PBEsol on r²SCAN geometries gives the model's 38 Ti atoms bonded to six N in the electrode in a stack of amorphous SiO2 between TiN(001) electrodes with 1.7 more O per nm² (remark: atoms' shifts narrowly missed their lab check; one small model of the interface) a mean initial-state Ti 2p BE shift vs. the mean BE inside the electrode of -0.03 eV, a lowest Ti 2p binding energy shift in the initial-state approximation, relative to the average binding energy in the electrode interior of -0.16 eV and a maximum initial-state contribution to the Ti 2p binding-energy shift, measured from the mean line inside the electrode of 0.10 eV. PBEsol on r²SCAN geometries gives the model's 3 Ti atoms bonded to three Al, one C and one O in the electrode in a stack of HfO2 (amorphous) contacted on both sides by Ti3AlC(001) (remark: atoms' shifts narrowly missed their lab check; one small model of the interface; the stack's own moments are left out) a mean initial-state Ti 2p BE shift vs. the mean BE inside the electrode of 0.42 eV, a lowest Ti 2p binding energy shift in the initial-state approximation, relative to the average binding energy in the electrode interior of 0.20 eV and a maximum initial-state contribution to the Ti 2p binding-energy shift, measured from the mean line inside the electrode of 0.68 eV.